Simulation summary

NaMo4O12 (space group I-42m)
functional: r2SCAN+U
energy of formation: -1.96 eV/atom

BePtSe3 (beryllium platinum selenide) (space group C2/m, #12)
functional: r2SCAN+rVV10
energy of formation: -0.48 eV/atom

NaSrP (space group P4/nmm)
functional: r²SCAN
net moment: 0.00 μB/atom

Ir2AsO5 (space group C2/m, #12)
functional: r2SCAN+rVV10
volume: 12.6 Å³/atom

CuSe2 (copper selenide) (space group R-3m, #166), spin-paired calculation
functional: r2SCAN+rVV10
density: 6.02 g/cm³
cohesive energy: 3.29 eV/atom
states at Fermi level: 0.45 per eV per atom

LaPtPO (space group P2_1/m, #11)
functional: r2SCAN+rVV10
volume: 18.4 Å³/atom

Ta3N (tantalum nitride) (space group P6_322, #182)
functional: r²SCAN
volume: 14.7 Å³/atom

NiAl2ZrN4 (nickel aluminum zirconium nitride) (space group Pmm2, #25)
functional: r²SCAN
energy of formation: -0.99 eV/atom